Calculations on the reaction Zr* + 4 F* + THF(g) → Zr vacancy + ZrF4(THF)(g) at a top Zr atom (originally bonded to 6 F) on (100) face of β-ZrF$_4$ (lateral cell area of 1.54 nm²) with ωB97M-V//r2SCAN+rVV10 (remark: not checked against measurements) yield an overall reaction energy per atom removed of 2.45 eV.
Calculations on H2 adsorbed on β-Si3N4(0001) with 6.0 OH and 6.0 NH per nm², carrying the product of O-H* + Ru(tmm)(CO)3 → O-Ru(CO)3(tmm·H)* (lateral cell area: 1.50 nm²) with HSE06-D3(BJ)//r2SCAN+rVV10 (remark: not checked against measurements; the slab has a lower form) yield a molecular adsorption energy (negative if bound) of -0.09 eV.
With PBEsol, we obtain for the band of the torsion of CH3 bonded to N (3 modes per cell) at the reacting site before the step O-Hf(C5H5)(NMe2)2* → O-HfH(C5H5)(NMe2)* + MeN=CH2 (earlier: HfCp(NMe2)3 binds at O-H and loses NMe2 as HNMe2) on α-cristobalite SiO2(101) with 4.9 single silanols per nm² (1.6 nm² cell) (remark: not checked against measurements; less sure, as it couples to atoms that were held) an infrared intensity (per cell, field normal to the surface) of 40 km/mol.
Calculations on tricarbonyl(cycloheptatriene)molybdenum adsorbed on a full inhibitor layer of acetic acid (bound by AcOH + OH* → C2H3O2* + H2O; 5.4 per nm²), less one molecule per cell, on OH-terminated amorphous Al$_2$O$_3$ (7.2 OH nm⁻²) (lateral cell area: 1.11 nm²) with transition-state theory on rev-vdW-DF2//r2SCAN+rVV10 (remark: not checked against measurements; one patch of a glass that a learned potential made; the reference layer relaxed to a lower form; the slab has a lower form; with estimated vibrations) yield a Arrhenius activation energy of molecular desorption (250 °C) of 0.62 eV, a log10 of the rate constant of molecular desorption in s⁻¹ (150 °C) of 10.5, a log10 of the rate constant of molecular desorption in s⁻¹ (250 °C) of 12.0 and a log10 of the rate constant of molecular desorption in s⁻¹ (350 °C) of 12.9.
With r2SCAN+rVV10, we obtain for the reaction Ge2H6(g) → GeH3* + GeH3* (dissociative adsorption) at the two atoms of one dimer (bare Si and bare Si) on Br/Si(001)-(2×1), Br-covered everywhere but the reaction site (2.36 nm² slab cell) (remark: this method missed its lab check on barriers; a lower path may exist) an activation barrier (from the adsorbed state) of 0.65 eV, a transition-state energy (relative to the separated reactants) of -0.09 eV, a reverse barrier of 2.42 eV and an overall barrier (largest rise from any state to a later one) of 0.65 eV.
Calculations on a Zn atom (with a share of the trapped electrons; neighbours O at 1.92, 2.17 and 2.19 Å; nearest metal Ga at 2.45 Å; 1.56 Å from the defect) at an O vacancy (charge 0; the missing O was bonded to 1 Ga and 2 Zn; nearest metals Zn at 1.6 Å, Ga at 1.6 Å, Zn at 2.2 Å, Zn at 2.6 Å and Ga at 3.3 Å) in amorphous In-Ga-Zn-O (In:Ga:Zn = 1:3:6) with LAK ΔSCF on r2SCAN geometries (remark: not checked against measurements; a learned potential made the glass) yield a core-level Zn 2p binding-energy shift (relative to its element's mean in the defect-free film) of 0.25 eV.
Calculations on the gas-phase reaction Rh(C5Me5)(CO)2 + NH3 → Rh(NH2)(CO)2 + C5Me5H with ωB97M-V//PBE0-D3(BJ) (remark: not checked against measurements) yield a reaction enthalpy at 298 K of 191.1 kJ/mol, a Gibbs energy of reaction at 298 K and 1 bar of 178 kJ/mol, a Gibbs energy of reaction at 500 K and 1 bar of 169 kJ/mol and a Gibbs energy of reaction at 700 K and 1 bar of 159 kJ/mol.
Calculations on the gas-phase dissociative electron attachment e⁻ + AlCl(OH)2 → Al(OH)2⁻ + Cl with r2SCAN-D4//ωB97X-D3(BJ) (remark: not checked against measurements) yield a thermochemical threshold energy at 0 K of 3.78 eV.
With optB88-vdW//r2SCAN+rVV10, we obtain for the reaction Hf(NMe2)4 → C8H23HfN4* + H* (by C-H scission; Hf(NMe2)4 = tetrakis(dimethylamido)hafnium) at a full inhibitor layer of pivalic acid (bound by tBuCOOH → C5H9O2* + ½ H2; 3.4 per nm²) on bare Cu(111) (1.48 nm² cell) (remark: not checked against measurements; the inhibitors move aside, over an unknown barrier) a transition-state energy (relative to the separated reactants) of 0.94 eV and an activation barrier (from the adsorbed state) of 1.73 eV.
Calculations on Zn at the Σ3 (112)[1$\bar{1}$0] coherent twin boundary in bcc Mo (substitutional solute on the Mo site, 2.74 atoms nm⁻²) with r2SCAN yield a shortest Zn-Mo distance of 2.68 Å, a Bader charge of the Zn solute of -0.18 e and an expansion normal to the boundary, relative to the clean one of -0.04 Å.
Calculations on a pair of neutral Mg and Ca atoms in vacuum (most stable electronic state found, E = 0 for the dissociated atoms) with scalar-relativistic CCSD(T) (remark: not checked against measurements) yield an interaction energy (0.9 Å apart) of 104.8 eV, an interaction energy (1 Å apart) of 75.06 eV, an interaction energy (1.1 Å apart) of 53.08 eV, an interaction energy (1.2 Å apart) of 37.17 eV, an interaction energy (1.3 Å apart) of 26.20 eV and an interaction energy (2 Å apart) of 4.934 eV.
Calculations on BNi$_2$ in I4/mcm with PBEsol (remark: not checked against measurements) yield a squared Drude plasma energy (along a) of 21.2 eV² and a squared Drude plasma energy (along c) of 32.0 eV².
Calculations on gaseous ZrEt4 (name: tetraethylzirconium) with binary-encounter-Bethe (BEB) theory on Hartree-Fock orbitals with an ωB97M-V threshold (remark: not checked against measurements; Hartree-Fock's electronic state may differ from DFT's) yield a peak total electron-impact ionization cross section of 28.3 Å² and an electron energy at the peak of the ionization cross section of 71 eV.
With ωB97M-V//r2SCAN+rVV10, we obtain for the reaction O-GaMe2* + O → O-GaMe(CH2)* + OH (hydrogen abstraction by a radical; following O-H* + GaMe3 → O-GaMe2* + CH4; the grafted Ga is bonded to one O and one OH of the surface) on hydroxylated β-Ga2O3(010), with 5.8 terminal OH and 5.8 bridging OH per nm² (1.37 nm² cell) (remark: not checked against measurements) an adsorption energy before reaction (negative if bound) of -0.26 eV and a reaction energy (from the separated reactants to the separated products) of -0.13 eV.
With rev-vdW-DF2, we obtain for adsorbed SiCl on Si-terminated TaSi$_2$(10$\bar{1}$2) a shortest bond from adsorbate Si to surface Si of 2.40 Å, a shortest bond from adsorbate Si to surface Ta of 2.66 Å and a Si-Cl bond length within the adsorbate of 2.08 Å.
With ωB97X-D3(BJ), we obtain for the gas-phase protolysis Al(CH3CH(CH3)O)(CH3)2 + N2H4 → Al(NH2NH)(CH3)2 + CH3CH(CH3)OH a Al-O distance (reacting bond in the first reactant) of 1.70 Å, a Al-O Mayer bond order (reacting bond in the first reactant) of 1.14, a Hirshfeld charge on the Al in the first reactant of 0.61 e, a H-N distance (reacting bond in the second reactant) of 1.02 Å and a H-N Mayer bond order (reacting bond in the second reactant) of 0.99.
Calculations on gaseous PF2⁻ (singlet, anion of: phosphorus difluoride) with ωB97X-D3(BJ) yield a P-F distance (center to ligand) of 1.681 Å and a F-P-F angle of 95 degrees.
Calculations on the reaction Mo(OH)* → Mo* + OH* on Mo/Si-terminated tetragonal MoSi2(110) with r2SCAN+rVV10//rev-vdW-DF2 (remark: this method puts whole depositions too far uphill) yield a reaction energy (each species adsorbed separately) of 0.67 eV.
Calculations on the gas-phase reaction TaF$_3$Cl⁻ → TaF$_3$ + Cl⁻ with ωB97M-V//ωB97X-D3(BJ) (remark: not checked against measurements) yield a dissociation energy at 0 K of 2.49 eV.
With dielectric-dependent range-separated hybrid r2SCAN, we obtain for lithium adatom on free-standing monolayer hexagonal BN (remark: the conduction band edge is a weakly bound state; such values missed their lab check) a transition level below conduction band (+1/0) of 3.28 eV.
With transition-state theory on r2SCAN+rVV10, we obtain for the reaction Si-O + HF → Si-F + H-O of one molecule with one Si-O bond in amorphous organosilica (SiCOH) with a quarter of its siloxane linkages replaced by Si-CH$_2$-Si (represented by Si$_{32}$C$_{16}$O$_{48}$H$_{32}$) (at a typical Si–O–Si linkage of 144°, breaking bond 1.62 Å, target Si bonded to 4 O, leaving O to 2 Si) (remark: not checked against measurements; the glass is a bond-switching model; may be several orders of magnitude too high; no tunnelling or back reaction) a log10 of the rate constant in s⁻¹ (once the molecule is beside the bond, 25 °C) of -11.9 and a log10 of the rate per bond in s⁻¹ (in equilibrium with the gas at 1 bar, 25 °C) of -11.9.
With r2SCAN, we obtain for an O atom (bonded to 2 In and 2 Zn; 3.74 Å from the defect) at an O vacancy holding one H (charge -1; as H on metal; the missing O was bonded to 1 Ga and 2 Zn; nearest metals In at 1.6 Å, In at 1.8 Å, Zn at 1.9 Å, Zn at 3.5 Å and In at 3.6 Å) in amorphous In-Ga-Zn-O (In:Ga:Zn = 5:1:3) (remark: not checked against measurements; a learned potential made the glass; it may ionize in a larger cell; metals trap two of the electrons, and in HSE06 such forms are almost never as stable as charge +1; without the cell's charged background, about 0.2 eV higher per unit of positive charge; with the core hole its sign may differ) an initial-state O 1s binding-energy shift (relative to its element's mean in the defect-free film) of -0.06 eV and an initial-state O 1s binding-energy shift (relative to the same atom without the defect) of -0.32 eV.
Calculations on Si-doped wurtzite Al$_{0.75}$Sc$_{0.25}$N with Si on 6.25% of cation sites and charge-compensating vacancies on 2.08% of cation sites (no applied stress, one SQS realization with cell contents Al$_{32}$Sc$_{12}$Si$_3$N$_{48}$) with LDA yield a static permittivity perpendicular to c (at fixed strain) of 9.62 and a static permittivity along c (at fixed strain) of 12.93.
With ωB97M-V/SMD//B3LYP-D4, we obtain for the third transition state in the aqueous cleavage of the Sn-O bond of Sn(CH3)(OH)2-OSn(OH)2CH3 (a cluster model of a tin-oxo resist) by NH3 (3 further explicit waters, etchant at 1 mol/L, a path on which the metal first binds the new group; at this point: Sn-O breaks) a Sn-O Wiberg bond order (bond to the leaving group) of 0.09, an intrinsic atomic orbital charge on the central Sn of 1.82 e and an intrinsic atomic orbital charge on the leaving O of -0.87 e.
With ωB97M-V/SMD//B3LYP-D4 with 12 explicit outer waters, we obtain for the reaction [Ru(H$_2$O)$_6$]³⁺ + C$_9$H$_6$NO⁻ ⇌ [Ru(C$_9$H$_6$NO)(H$_2$O)$_4$]²⁺ + 2 H$_2$O in aqueous solution (ligand, in any protonation state: 8-hydroxyquinolinate) (remark: this method missed its lab check; the method's mean absolute error on like measurements is 1.8 log units) a log10 of the binding constant at 25 °C of 19.7 and a standard Gibbs energy of reaction at 25 °C of -112.4 kJ/mol.
Calculations on Hf$_{0.5}$Zr$_{0.5}$O$_2$ (polar orthorhombic Pca2₁) doped with Ca on 3.12% of the cation sublattice and charge-balanced by vacancies on 1.56% of O sites (in-plane cell vectors of the polar phase's (111) plane scaled by +3% biaxial strain, own orientation of lowest energy, one special quasi-random Zr$_{16}$Hf$_{15}$CaO$_{63}$ cell) with r2SCAN+rVV10 (remark: not checked against measurements) yield an energy relative to the polar Pca21 film of 0.0 meV per formula unit.
With r2SCAN, we obtain for an O atom (bonded to 3 In and 1 Ga; 2.92 Å from the defect) at an O vacancy (charge 0; the missing O was bonded to 3 In and 1 Ga; nearest metals Ga at 1.5 Å, In at 1.8 Å, In at 2.4 Å, In at 3.3 Å and Ga at 3.3 Å) in amorphous In-Ga oxide (In:Ga = 3:1) (remark: such values missed their lab check; a learned potential made the glass) a quadrupole coupling C_Q of ¹⁷O of 3.25 MHz and a field-gradient asymmetry η of 0.07.
Calculations on the reaction CH2NH* → CHNH* + H* on MnP-type RhSi(011) with non-spin-polarized r2SCAN+rVV10//rev-vdW-DF2 (remark: the same calculation in rev-vdW-DF2 missed its lab check; these minima needn't be the lowest) yield a forward barrier from the local minimum just before the transition state of 0.686 eV and a reverse barrier from the local minimum just after the transition state of 0.784 eV.
With r2SCAN-D4//ωB97X-D3(BJ), we obtain for gaseous CuCl(OH) (name: chloro(hydroxo)copper) (remark: not checked against measurements) a vertical ionization energy of 10.43 eV.
Calculations on the gas-phase ion-pair formation e⁻ + Zn(iPr) → Zn⁺ + iPr⁻ + e⁻ with B2GP-PLYP-D3(BJ)//ωB97X-D3(BJ) (remark: not checked against measurements) yield a thermochemical threshold energy at 0 K of 9.94 eV.
Calculations on a rutile cell of 8 TiO$_2$ formula units with substitution of 1 Al for Ti and 1 F for O ((101) layer lattice-matched by strain to SnO$_2$, lowest in energy of the arrangements tried, space group P1, parent rutile cell axes, single domain under constant strain at 0 K) with r2SCAN+rVV10 with PBEsol's Born charges and ε∞ (remark: this method missed its lab check; for one orientation of the dopants; the cell is polar, so this may be a frozen ferroelectric's response; r2SCAN+rVV10 missed a lab check of how strain shifts anatase's soft mode; undoped rutile TiO2 comes out much too soft) yield a polarization induced by 1 MV/cm (normal to the film, in the softer sense) of 8.67 μC/cm² and an energy density stored at 1 MV/cm (normal to the film, in the softer sense) of 4.44 J/cm³.
With RPA@PBEsol//r2SCAN+rVV10, we obtain for TiCl$_4$ on an unpassivated Ge(100) wafer surface, p(2×2) with buckled dimers (molecularly adsorbed at 0.78 per nm²) (remark: not checked against measurements) an adsorption energy (negative if bound) of -1.15 eV.